DFT results

Crystal & Space group & Method & Hole mass (harmonic mean over directions) [m_e] & Shear modulus (Hill average) [GPa] & Young's modulus (Hill average) [GPa] & Poisson's ratio (Hill average) & Vickers hardness (empirical estimate) [GPa] \\
\hline
CuAu-ordered GaAlAs2 & P-4m2 & PBEsol & 0.150 & 41.23 & 103.6 & 0.256 & 6.226 \\